DFT results

Calculations on monoclinic AlLiSeS [Cc, monoclinic] with r2SCAN yield a ⟨V_Bader⟩(Li) of 3.8 Å^3, a ⟨V_Bader⟩(Al) of 5.7 Å^3, a ⟨V_Bader⟩(Se) of 40.1 Å^3 and a ⟨V_Bader⟩(S) of 36.2 Å^3.
Calculations on orthorhombic TlPr2 [Pmmn, orthorhombic] with r2SCAN yield a ⟨V_Bader⟩(Pr) of 27.2 Å^3 and a ⟨V_Bader⟩(Tl) of 41.4 Å^3.
Calculations on triclinic Cs2SiOS2 [P-1, triclinic] with r²SCAN+rVV10 yield a ⟨V_Bader⟩(Cs) of 38.5 Å^3, a ⟨V_Bader⟩(Si) of 4.6 Å^3, a ⟨V_Bader⟩(O) of 16.5 Å^3 and a ⟨V_Bader⟩(S) of 39.5 Å^3.
Calculations on rhombohedral AgLaPoS [R-3m, rhombohedral] with r²SCAN+rVV10 yield a ⟨V_Bader⟩(La) of 22.4 Å^3, a ⟨V_Bader⟩(Ag) of 23.9 Å^3, a ⟨V_Bader⟩(Po) of 39.3 Å^3 and a ⟨V_Bader⟩(S) of 30.3 Å^3.
Calculations on monoclinic PtSe2Cl2 [C2/m, monoclinic] with r²SCAN+rVV10 yield a ⟨V_Bader⟩(Pt) of 16.6 Å^3, a ⟨V_Bader⟩(Se) of 21.6 Å^3 and a ⟨V_Bader⟩(Cl) of 26.9 Å^3.
With r²SCAN+rVV10, we obtain for triclinic C14H15NO2S [P-1, triclinic] a ⟨V_Bader⟩(C) of 10.8 Å^3, a ⟨V_Bader⟩(H) of 6.3 Å^3, a ⟨V_Bader⟩(O) of 17.8 Å^3, a ⟨V_Bader⟩(N) of 13.4 Å^3 and a ⟨V_Bader⟩(S) of 5.6 Å^3.
With r²SCAN+U, we obtain for trigonal AlCu2Ba2F11 [P3_2, trigonal] a ⟨V_Bader⟩(Ba) of 23.5 Å^3, a ⟨V_Bader⟩(Cu) of 9.5 Å^3, a ⟨V_Bader⟩(Al) of 3.0 Å^3 and a ⟨V_Bader⟩(F) of 13.4 Å^3.
Calculations on monoclinic Au2Ca2Ba3 [C2/m, monoclinic] with r2SCAN yield a ⟨V_Bader⟩(Ba) of 37.0 Å^3, a ⟨V_Bader⟩(Ca) of 32.7 Å^3 and a ⟨V_Bader⟩(Au) of 52.7 Å^3.